Computed values

antiperovskite RhFe₃N (space group #221), biaxially strained by -1% in the (001) plane | DFT-PBEsol | volume 10.6 Å³ per atom
Ga₃AsSb₂ (space group #119), biaxially strained by +3% in the (001) plane | MACE-MPA-0 (machine-learned potential) | volume 28.4 Å³ per atom